Relaxed structures from a DFT study of the gas-phase protolysis Mo(CH2CHCH2)Cp(CO)2 + CH3CH(CH3)OH → Mo(CH3CH(CH3)O)Cp(CO)2 + CH3CHCH2

They can include metastable forms and fragments. Learned potentials proposed many of the starting structures.

A free molecule (10 C, 12 H, 1 Mo and 3 O atoms, singlet), relaxed in ωB97X-D3(BJ):
26
pbc="F F F"
Mo 0.617 0.415 -0.553
C -2.855 -0.472 1.011
H -2.951 -1.56 0.864
H -3.648 -0.139 1.7
H -3.008 0.025 0.04
C -1.478 -0.134 1.567
H -1.395 0.964 1.68
C -1.204 -0.798 2.911
H -0.193 -0.542 3.265
H -1.932 -0.464 3.667
H -1.273 -1.893 2.816
O -0.492 -0.565 0.636
C 1.174 -1.378 -2.054
H 0.493 -2.215 -2.211
C 2.198 -1.314 -1.093
H 2.454 -2.094 -0.375
C 2.809 -0.02 -1.18
H 3.656 0.324 -0.586
C 2.189 0.694 -2.244
H 2.461 1.686 -2.601
C 1.136 -0.123 -2.747
H 0.47 0.126 -3.572
C -0.581 1.855 -1.101
O -1.244 2.738 -1.436
C 1.143 1.968 0.509
O 1.453 2.917 1.087

The products' complex (13 C, 18 H, 1 Mo and 3 O atoms, singlet), relaxed in ωB97X-D3(BJ):
35
pbc="F F F"
Mo -0.966 -0.4 -0.022
C -1.207 1.45 -1.414
H -0.237 1.589 -1.897
H -2.059 1.385 -2.096
C -1.385 1.867 -0.084
H -2.425 1.986 0.243
C -0.4 2.743 0.657
H -0.525 3.791 0.333
H 0.63 2.424 0.458
C -1.13 -0.231 2.334
H -1.135 0.717 2.868
C 0.001 -1.033 2.07
H 1.031 -0.753 2.282
C -0.399 -2.185 1.345
H 0.251 -2.991 1.012
C -1.821 -2.124 1.187
H -2.449 -2.895 0.744
C -2.269 -0.906 1.792
H -3.303 -0.577 1.887
C -2.831 -0.497 -0.793
O -3.871 -0.594 -1.265
C -0.597 -1.45 -1.678
O -0.466 -2.146 -2.58
C 3.044 1.001 -0.983
H 3.448 1.12 0.035
H 3.875 0.752 -1.664
H 2.616 1.967 -1.294
C 1.964 -0.083 -0.992
H 1.589 -0.167 -2.037
C 2.552 -1.44 -0.594
H 1.794 -2.235 -0.644
H 2.938 -1.394 0.438
H 3.383 -1.725 -1.26
O 0.931 0.323 -0.136
H -0.573 2.714 1.744
